Simulation summary

HSE06 gives MgZn2MnS4 (space group I-42m) a theoretical least direct gap of 3.36 eV.
r2SCAN+rVV10 gives CaBi2Sb (space group P4/mmm) a plasma frequency of 7.07 eV, a rms Fermi velocity of 11.4 ×10⁵ m/s, a resistivity times mean free path of 11.7 ×10⁻¹⁶ Ω m², a lowest plasma frequency of 6.86 eV, a highest plasma frequency of 7.47 eV and a resistivity times mean free path along best axis of 10.4 ×10⁻¹⁶ Ω m².
r2SCAN+rVV10 predicts that CrHf3S8 (space group R-3m) has a bulk modulus of 40 GPa.
r2SCAN gives Sc3CoAl (space group C2/m) a mean Bader basin volume (Sc) of 14.7 Å³, a mean Bader basin volume (Co) of 29.1 Å³ and a mean Bader basin volume (Al) of 22.3 Å³.
r2SCAN gives Y6SbS5 (space group C2/m) an absorption of a small sphere in water (400 to 700 nm) of 36 μm²/μm³ and an absorption of a small sphere in water (700 to 1350 nm) of 8.2 μm²/μm³.
r2SCAN gives Sc3PdAl2 (space group P4/mmm) (remark: metallic, and in good metals electrons carry most of the heat) a bulk over shear modulus of 2.05, a longitudinal sound speed of 5.90 km/s, a transverse sound speed of 3.21 km/s, a mean sound speed of 3.58 km/s, a Debye temperature of 401 K and a minimum lattice thermal conductivity of 0.97 W/(m K).
r2SCAN+rVV10 predicts that C10H18O4Sn2 (space group P-1) has a volume of 10 Å³ per atom.
HSE06 predicts that Li2TiS3 (space group C2/m) has a theoretical least direct gap of 1.77 eV and a theoretical band gap with spin-orbit coupling of 1.61 eV.